Simulation summary

We ran BLYP on cuprous cyanide (CuCN) in P6mm, no. 183 (biaxially strained by +1.2% in the (11-20) plane) (remark: doubtful: it relaxed to a cell whose proportions differ from the given one's by over 8%) and found that its electron effective mass is 0.48 mₑ. When Sr10N4SeS3 in P1 is calculated with rev-vdW-DF2, the electron effective mass is 0.26 mₑ. When PbRb2Te2 in Ibam, no. 72 is calculated with TPSS (remark: doubtful), the electron effective mass is 1.01 mₑ. We ran PBEsol on GeHgLi2S2Se2 in Fmm2, no. 42 (biaxially strained by -1% in the (001) plane) and found that its electron effective mass is 0.17 mₑ.